First-principles data

Q: What does DFT-r2SCAN give for the (010) facet of TiB (Pnma, #62) (9.1 Å film) (remark: doubtful: it includes the strain energy of another functional's geometry)?
A: The E<sub>surf</sub> is 3.30 J/m2.

Task: estimate the RPBE result for the (001) facet of rutile HfO<sub>2</sub> (11.2 Å film) (remark: doubtful: it includes the strain energy of another functional's geometry).
Answer: E<sub>surf</sub> 1.74 J/m2

Task: estimate the MACE-MPA-0 (machine-learned potential) result for the (010) facet of Pt<sub>3</sub>Ge (C2/m, #12) (3.9 Å film).
Answer: E<sub>surf</sub> 1.48 J/m2

Q: What does DFT-PBE give for the (111) surface of L12 Pd3Au (Pm-3m) (4.5 Å film) (remark: doubtful: it includes the strain energy of another functional's geometry)?
A: The E<sub>surf</sub> is 1.14 J/m2.

Q: What does PET-OMat-S (machine-learned potential) give for the (100) facet of HfZrTi<sub>2</sub>N<sub>2</sub> (Cmmm, #65) (3.5 Å film)?
A: The E<sub>surf</sub> is 2.04 J/m2.

Task: estimate the DFT-PBEsol result for the (10-10) facet of Ti<sub>2</sub>HfCN<sub>2</sub> (P-3m1, #164) (5.4 Å film).
Answer: E<sub>surf</sub> 3.30 J/m2

Q: What does MACE-MPA-0 (machine-learned potential) give for the (010) facet of high-temperature LaBO<sub>3</sub> (7.7 Å film)?
A: The E<sub>surf</sub> is 1.13 J/m2.

Task: estimate the r2SCAN+D3(BJ) result for the (11-20) facet of CsSbF<sub>6</sub> (R-3, #148) (11.3 Å film) (remark: doubtful: it includes the strain energy of another functional's geometry).
Answer: E<sub>surf</sub> 0.17 J/m2